DFT results

compound, space group, case, method, remark, result
amorphous In-Ga-Zn oxide (In:Ga:Zn = 1:1:2), -, "Zn atom (bonded to 4 O; 2.34 Å from the defect) at interstitial H (charge -1; as H on metal; nearest metals Ga at 1.7 Å, Zn at 1.8 Å, Zn at 2.3 Å, Ga at 2.4 Å and Ga at 3.5 Å)", DFT-r2SCAN, such values missed their lab check; a learned potential made the glass; usually not the lowest form at this charge, quadrupole coupling C_Q of ⁶⁷Zn -17.3 MHz; field-gradient asymmetry η 0.48
Mo((CH3)3CN)2(N(CH3)2)2 adsorbed on Mo(321) precovered with 16.2 B per nm², -, simulation cell of 1.67 nm² in the surface plane, r2SCAN+rVV10//rev-vdW-DF2, the same calculation in rev-vdW-DF2 missed its lab check on clean surfaces; an adsorbed state may be short-lived, adsorption energy (negative if bound) -4.38 eV
In vacancy near the pseudomorphic In₀.₅Ga₀.₅As/InP(001) interface, -, "d = 6.7 Å from interface 1 into InP, NN: 4 P", TASK, one site in one model; the defect moves or rebonds away from this site; the same calculation in HSE06 missed its lab check, transition level above valence band of In0.5Ga0.5As (+1/-3) 0.45 eV
alpha-quartz silica, -, "potassium in an interstitial position paired with a carbon dopant on an oxygen site, total magnetic moment 1 μB for q = +2 and 2 μB for q = +1, metastable configuration at q = +1", DFT-r2SCAN, it has rearranged away from the named sites, mass-weighted displacement ΔQ between the charge states (+2/+1) 8.10 amu^½ Å; largest displacement of an atom between the charge states (+2/+1) 0.74 Å
nitrogen on the oxygen site near the interface of a-HfO₂ on a-InGaZn₄O₇, -, "3-coordinated site (all Hf) in amorphous HfO₂, 1.7 Å away from interface 2", DFT-r2SCAN, one site in one model; includes a wider rearrangement of the stack; not converged with the cell's size; its depth differs with its charge; the same calculation in HSE06 missed its lab check, effective correlation energy U (charge +3) -1.17 eV; effective correlation energy U (charge +2) -0.11 eV; effective correlation energy U (charge +1) 0.64 eV
Sn_Ga near the a-SiO₂/a-InGaZnO₄ interface (model 2), -, "3.9 Å into the amorphous InGaZnO4 from interface 1, at a site bonded to 4 O, Fermi level at the VBM of amorphous InGaZnO4, against grey Sn and α-Ga", DFT-HSE06, one site in one model; a hybrid's energy for a metal is a doubtful reference; not checked against measurements, formation energy (charge +1) -1.32 eV
a-InGaZnO (In:Ga:Zn = 10:1:1), -, "O atom (bonded to 4 In; 3.78 Å from the defect) at two interstitial H from a split H2 (charge 0; as one H on metal and a hydroxyl; the metals nearest to either H are In at 1.9 Å, In at 2.0 Å, In at 2.5 Å, In at 2.6 Å and In at 2.7 Å)", DFT-r2SCAN, not checked against measurements; a learned potential made the glass; with the core hole its sign may differ, initial-state O 1s binding-energy shift (relative to its element's mean in the defect-free film) 0.36 eV; initial-state O 1s binding-energy shift (relative to the same atom without the defect) 0.14 eV
h-boron nitride, P6₃/mmc, "nitrogen on the boron site paired with an aluminum dopant on a boron site, at the measured lattice, charge -1, spin 1/2, about C1 symmetry, nucleus: N with 3 B at 1.43 to 1.48 Å, 1.48 Å from the atom with the most spin, the higher in isotropic coupling's size of 2 such", DFT-HSE06, "this charge is never the stable one; a lower, rearranged state exists", isotropic ¹⁴N hyperfine coupling a 10.2 MHz; axial ¹⁴N hyperfine coupling b (A∥ = a + 2b) 2.23 MHz; quadrupole coupling eQVzz/h of ¹⁴N -0.54 MHz; field-gradient asymmetry η 0.73; net spin on the atom (in its Voronoi cell) 0.046 electrons; net s spin on the atom (in its PAW sphere) 0.003 electrons